Simulation summary

rev-vdW-DF2//r²SCAN+rVV10 predicts that adsorbed XeF2 on Si(110):H with every surface Si site bearing one H (coverage 0.80 per nm², reacted: split into Xe (unbound) and 2 × F (on Si), 2 Xe-F bonds opened) (remark: not checked against measurements; other products may be lower) has a reactive adsorption energy relative to the gas-phase molecule (negative = exothermic) of -5.97 eV.